We ran DD-r2SCAN on the vacancy–Sr complex (V$_{O}$–Sr$_{Hf}$) in m-HfO$_2$ (O site in a shell of 3 Hf, mean radius 2.08 Å, charge states +2 and +1 with net moments of 0 μB and 1 μB respectively, the +1 state being metastable) (remark: one charge is never the lowest (negative U); such values missed their lab check) and found that its Franck–Condon shift d$_{FC}$ in charge state +2, from the geometry of charge state +1 is 1.34 eV, its Huang–Rhys S of the final charge state +2 after a vertical transition at the geometry of charge state +1 is 44, its effective phonon frequency ħΩ for charge state +2 in the +2/+1 configuration coordinate diagram is 26 meV, its Franck–Condon shift d$_{FC}$ in charge state +1, from the geometry of charge state +2 is 1.36 eV, its Huang–Rhys S of the final charge state +1 after a vertical transition at the geometry of charge state +2 is 41 and its effective phonon frequency ħΩ for charge state +1 in the +2/+1 configuration coordinate diagram is 28 meV.
When Co on Ga's site in InGaZnO4 [P2/m] (Ga and Zn ordered in rows, charge -1, spin 3/2, about Cs symmetry, nucleus: O with 1 Ga at 1.85 Å, 2 Zn at 1.95 to 2.19 Å and 1 Co at 2.02 Å, 2.02 Å from the atom with the most spin, mean of 2 alike) is calculated with PBEsol on HSE06 geometries, the isotropic hyperfine parameter a for ¹⁷O is -15.0 MHz, the anisotropic part b of the ¹⁷O hyperfine interaction (A∥ = a$_{iso}$ + 2b) is -2.94 MHz, the C$_Q$(¹⁷O) is 3.78 MHz and the Voronoi spin population of the atom is 0.075 electrons.
We ran hybrid DFT (HSE06) on substitutional Zr on the Ge site (Zr$_{Ge}$) in ordered GeSe$_{0.25}$S$_{0.75}$ [P$\bar{1}$] (ordered alloy, 2i site coordinated by 2 S and 1 Se, mean distance 2.48 Å) (remark: less sure for a partly filled d or f shell) and found that its ε(+/2+) − E$_v$ is 0.62 eV, its E$_c$ − ε(+/2+) is 1.01 eV, its ε(0/+) − E$_v$ is 1.34 eV and its E$_c$ − ε(0/+) is 0.29 eV.
When Si–Si bond cleavage in the SiGe cluster model SiF$_3$-Si(SiH$_3$)$_2$GeH$_3$ by HF$_2$⁻ in aqueous solution (3 added explicit waters, c(etchant) = 1 mol/L, along the associative path) is calculated with ωB97M-V/C-PCM//B3LYP-D4 (remark: this method missed its lab check), the largest free energy barrier at 25 °C measured from the reactants or any preceding minimum is 40.2 kJ/mol and the per-bond log10 TST rate (rate in s⁻¹) for 1 M etchant at T = 25 °C is 5.7.